crystal  space group  case  method  remark  mean Fermi velocity [10⁵ m/s]
rhombohedral ordered ScTe₀.₅Se₀.₅  R3̄m, rhombohedral  on the lattice of Bi2TeSe  PBEsol  doubtful  2.356
cubic Ag1 Ga1 In1 Pt1  F4̄3m, cubic  -  revPBE+SOC  -  7.418
rocksalt tantalum(III) nitride  -  -  r²SCAN  -  10.48
tetragonal Co2 Fe1 Pd1  P4/mmm, tetragonal  -  PBEsol  doubtful  3.205